DFT results

Formula  Case  Functional  Remark  Electric quadrupole coupling constant C_Q of the O-17 nucleus [MHz]
reduced-density amorphous InGaZnO$_{4}$ (ρ = 5.53 g cm⁻³)  O atom (bonded to 3 In; to 4 In without the defect; 3.84 Å from the defect) at interstitial H (charge -1; as H on metal; nearest metals In at 1.7 Å, Ga at 2.9 Å, In at 2.9 Å, Ga at 3.4 Å and Ga at 3.5 Å)  LAK on r²SCAN geometries  such values missed their lab check; a learned potential made the glass; usually not the lowest form at this charge; includes a lasting rearrangement of the glass  3.96